Simulation summary

[r2SCAN+rVV10] KHI2 in C2/c: mean distance from the K site to its 2 nearest neighbours = 3.080 Å